We ran r2SCAN+D4 on Cd substituting for Al (site 2 of 4) in InAl2N3 in P3m1 (1 in 12) and found that its calculated largest gap near E_F is 0.913 eV and its calculated highest occupied to lowest unoccupied eigenvalue gap is 0.046 eV.
When orthorhombic Ti2ZnSi in Pmmm is calculated with PET-OMat-S (machine-learned potential) (remark: without LO-TO splitting), the ω_max(Γ) is 325 cm^-1.
We ran PET-MAD-S 1.6 (machine-learned potential) on the monoclinic ScCu3In2O6(010) surface in C2/m (9.8 Å thick film) and found that its surface energy σ is 1.06 J/m2.
We ran LDA on V_Al^× (site 2 of 2) in defect chalcopyrite cadmium thioaluminate in I-4 (calculated in a cell of 35 atoms) and found that its total magnetization of the cell is 3 Bohr magnetons and its largest local magnetic moment (spin contribution) is 0.306 Bohr magnetons.
When the (100) surface of NiCu4 in C2/m (7.1 Å film) is calculated with LDA, the ⟨d_NN⟩ is 2.416 Å, the z_max − z_min of the slab's atomic positions is 6.222 Å and the minimum nearest-neighbour distance is 2.392 Å.
We ran RPBE on the orthorhombic ordered PtGe0.5Si0.5(100) surface in Pmma (9.9 Å thick film) (remark: doubtful: it includes the strain energy of another functional's geometry) and found that its surface energy σ is 0.33 J/m2.
We ran r²SCAN on V_C^× (next to 6 Ti) in rhombohedral TiHfCN in R3m (32 atoms per supercell, pure elements as reference) (remark: doubtful: it includes the strain energy of another functional's geometry) and found that its formation energy is 1.42 eV.
We ran PET-OMAD-S+D3(BJ) (machine-learned potential) on monoclinic SnPtS4 in P2/m and found that its heat of formation is -0.58 eV atom⁻¹.
We ran PBEsol on trigonal Zn6SSe5 in P3m1 and found that its a-axis length is 3.945 Å and its c-axis lattice parameter is 19.44 Å.
We ran PBEsol on ZnCd7Te8 in P3m1 and found that its mean atomic volume is 33.3 Å³/atom.
When monoclinic TaPt3S2Se6 in Pm is calculated with GFN1-xTB (tight binding), the electronic density of states near the Fermi level (within about 0.4 eV) is 0.327 states/eV per atom.
We ran PBEsol on Cr substituting for Mn in MnNi2Al in Fm-3m (25% Cr) and found that its electronic density of states near the Fermi level (within about 0.4 eV) is 0.781 states/eV per atom, its electron spin polarization in an energy window around E_F is -11.84 %, its total magnetization of the cell is 14.75 Bohr magnetons and its largest local magnetic moment (spin contribution) is 3.132 Bohr magnetons.
We ran PBE on the trigonal ordered In0.5Al0.5P0.5Sb0.5(11-20) surface in P3m1 (4.3 Å thick film) and found that its ionization potential is 5.39 eV.
We ran PBEsol on the tetragonal PdPb2(100) surface in I4/mcm (10.5 Å thick film) (remark: doubtful: it includes the strain energy of another functional's geometry) and found that its surface energy σ is 0.67 J/m2.
When the orthorhombic nickel germanide(010) surface (6.9 Å thick film) is calculated with PBE (remark: doubtful: it includes the strain energy of another functional's geometry), the surface energy σ is 1.44 J/m2.
Experiment gives SiO2 (amorphous) a mean surface energy of 0.26 J/m² (296 K, total surface energy (enthalpy), heat of solution). When a (110)-oriented surface of orthorhombic tridymite (silica) in C222_1 (13.0 Å thick film) is calculated with PBEsol, the surface energy σ is 1.69 J/m2.
We ran PBE on the orthorhombic GeSi5(100) surface in Imm2 (hydrogen-terminated film, 3.9 Å thick) and found that its ionization potential is 5.05 eV.
We ran PBEsol+U on the orthorhombic titanium orthosilicate(100) surface in Cmmm (9.4 Å thick film) and found that its calculated E_g is 1.13 eV.
When a sheet of PdTaNbSe6 in Cm (2 layers) is calculated with PBE, the WF is 5.22 eV.
When trigonal ordered Sc0.5In0.5N in P3m1 is calculated with PET-OMat-S+D3(BJ) (machine-learned potential), the mean atomic volume is 14.9 Å³/atom.
We ran rev-vdW-DF2 on trigonal boron nitride in P3m1 (at a (0001) biaxial strain of +1%) and found that its a-axis length is 2.536 Å and its c-axis lattice parameter is 6.478 Å.
We ran PBE on rhombohedral Pb3CdS4 in R-3m and found that its mean atomic volume is 25.4 Å³/atom.
When V_Sc^× (site 1 of 3) in monoclinic Sc3Zn2InO8 in Cm (28 atoms per supercell, pure elements as reference) is calculated with PBE (remark: doubtful: it includes the strain energy of another functional's geometry), the formation energy is 12.06 eV.
We ran PBEsol on orthorhombic IrRu3 in Imm2 and found that its electronic density of states near the Fermi level (within about 0.4 eV) is 0.821 states/eV per atom, its ħω_p (directional average) is 8.290 eV, its product of resistivity and electron mean free path, averaged over directions is 4.922 10⁻¹⁶ Ω m² and its enthalpy of mixing ΔH_mix with respect to pure P63/mmc ruthenium and P63/mmc iridium is -62.08 meV per atom.
We ran PBE on orthorhombic WRuO4 in Cmmm and found that its electronic density of states near the Fermi level (within about 0.2 eV) is 0.477 states/eV per atom, its G_VRH is 107.9 GPa and its modulus of elasticity (Hill average) is 282.9 GPa.
Experiment gives HfO2 (phase not stated) an electron affinity of 2.5 eV. We ran PBEsol on the rutile hafnium oxide(001) surface in P4_2/mnm (11.2 Å thick film) and found that its conduction band minimum below the vacuum level is 2.01 eV.
When the (110) surface of LiRh2As in Fm-3m (6.2 Å film) is calculated with LDA (remark: doubtful: it includes the strain energy of another functional's geometry), the surface energy σ is 1.39 J/m2.
When the orthorhombic BaAg2SnS4(001) surface in I222 (8.3 Å thick film) is calculated with PBE, the conduction band minimum below the vacuum level is 4.05 eV.
We ran PBE on GaAlB4N6 in P3m1 and found that its a-axis length is 2.769 Å and its c-axis lattice parameter is 13.82 Å.
When Al_Mg (site 1 of 3) in cubic CaMg7Si4 in P-43m (1 of 14 replaced) is calculated with PBEsol (remark: doubtful: it includes the strain energy of another functional's geometry), the energy of substitution is 0.57 eV.
When Sb_Se in a sheet of Sn2PtS4Se2 (1 of 6 replaced) is calculated with PBEsol (remark: doubtful), the total magnetization of the cell is 0.998 Bohr magnetons.
We ran PBEsol on As_Te (site 1 of 6) in triclinic CdHgZnTe3 in P1 (1 of 18 replaced) and found that its a-axis length is 7.710 Å, its b lattice parameter is 7.722 Å, its c-axis lattice parameter is 7.755 Å, its mean dopant-site bond length (CN = 4) is 2.487 Å and its ΔV/V (per-atom volumes) is -1.513 %.